crystal  system  functional  remark  activation energy of diffusion for the defect in the +1 charge state, 100–400 °C [eV]  common logarithm of the pre-exponential diffusion constant D₀ in cm² s⁻¹, charge state +1, 100 to 400 °C
interstitial H in amorphous InGaZnO4  168-atom sample no. 5  r2SCAN + transition-state theory  a learned potential made the glass; the activation energy is too high, to judge by measurements  1.15  -1.9